alpha-SnO [P4/nmm], N on O's site next to a vacancy of O, charge +1 by r2SCAN => average Bader charge of 2 Sn atoms 5.6 Å from the defect center 1.31 e